α-cristobalite SiO2(101) with 4.9 single silanols per nm², reaction O-Hf(NEtMe)3* + MeNH2 → O-Hf(NHMe)(NEtMe)2* + HNEtMe (co-reactant's ligand exchange; following O-H* + Hf(NEtMe)4 → O-Hf(NEtMe)3* + HNEtMe; the grafted Hf is bonded to one O and one OH of the surface), 1.63 nm² cell by rev-vdW-DF2//r²SCAN+rVV10 (remark: r2SCAN+rVV10 missed its lab check on barriers; a barrierless path may exist; a lower path may exist; other bonds change too) -> reverse activation energy from the adsorbed products 0.96 eV
ZnGaInO4 (No. 10), vacancy–tin defect pair (V_Zn–Sn_Ga), Ga and Zn ordered in rows, charge 0, spin 1/2, about C1 symmetry, nucleus: O with 3 In at 2.20 to 2.22 Å, with the most spin by DD-PBE0 on HSE06 geometries (remark: this charge is never the stable one) -> isotropic ¹⁷O HFCC -49.3 MHz, oxygen-17 anisotropic hyperfine constant b, defined by A∥ = a + 2b -124 MHz, e²qQ/h for ¹⁷O -13.9 MHz, N↑ − N↓ in the atom's Voronoi cell 0.847 electrons